First-principles data

- isolated system of one neutral strontium atom and one neutral cesium atom, spin-polarized (unrestricted), lowest state found: scalar-relativistic LDA (remark: unlike r2SCAN's) excess of α over β electrons at an interatomic distance of 1.5 Å 1
- the reaction CHOH* → CH* + OH* on Al/Rh-terminated RhAl(110): r2SCAN+rVV10//rev-vdW-DF2 (remark: not checked against measurements) Δ_rE for separately adsorbed species -0.67 eV
- gaseous Al(SiH3)2⁺, singlet, cation of: bis(silyl)aluminium: ωB97X-D3(BJ) Al partial atomic charge (Hirshfeld) 0.68 e, Hirshfeld charge on each silyl ligand 0.16 e
- a 2-atom Cu cluster on α-cristobalite SiO2(101) with 2.4 OSiMe3 and 2.4 OH per nm², lowest form found, unreacted with the surface: r2SCAN+rVV10 (remark: this method missed its lab check; may include a change of the surface itself; an atom lies within the surface) energy per atom above the bulk-metal reference 2.15 eV, E_b/n relative to isolated gas-phase atoms (positive = bound) 1.98 eV
- 4H-SiC (P6_3mc, #186), point defect Ta_{Si}, polytype 4H, cubic (k) Si site, charge state +1, N_def = 1E20 cm^-3, carrier scattering of phonons omitted: r2SCAN + T-matrix and Boltzmann transport (remark: this method missed its lab check on dopants that give free carriers) mean inverse phonon lifetime at 2 THz from the defect mass difference alone 3.3 ns⁻¹, mean inverse phonon lifetime at 3 THz from the defect mass difference alone 38 ns⁻¹, mean inverse phonon lifetime at 4 THz from the defect mass difference alone 550 ns⁻¹, mean inverse phonon lifetime at 6 THz from the defect mass difference alone 140 ns⁻¹, mean inverse phonon lifetime at 8 THz from the defect mass difference alone 62 ns⁻¹, mean inverse phonon lifetime at 12 THz from the defect mass difference alone 67 ns⁻¹
- gas-phase reaction Co(dmap)2 → Co(dmap) + dmap, dmap: 1-dimethylamino-2-propoxo: a collision-limit estimate on ωB97M(2)//PBE0-D3(BJ) (remark: not checked against measurements; far from the other functionals) maximum possible log10 k∞ at 200 °C, k∞ in s⁻¹ -34.3, maximum possible log10 k∞ at 300 °C, k∞ in s⁻¹ -24.4, maximum possible log10 k∞ at 400 °C, k∞ in s⁻¹ -17.4
- amorphous InGaZnO4 of low density (5.53 g/cm³), In atom (bonded to 5 O; 3.67 Å from the defect) at an O vacancy (charge 0; the missing O was bonded to 2 In and 1 Ga; nearest metals Ga at 1.2 Å, In at 1.8 Å, In at 2.6 Å, Ga at 3.3 Å and Zn at 3.6 Å): r²SCAN (remark: such values missed their lab check, which had only other elements; a learned potential made the glass) nuclear quadrupole interaction constant C_Q(¹¹⁵In) -269 MHz, asymmetry parameter η of the electric field gradient tensor 0.63
- single rhenium adatom on suspended monolayer PtS2 (1T polytype) without defects, adsorption geometry, 48-atom sheet under periodic boundary conditions: HSE06+rVV10 on r2SCAN+rVV10 geometries absolute HOMO level on the vacuum scale, atom side -5.96 eV, LUMO energy referenced to vacuum at the atom-bearing face -4.93 eV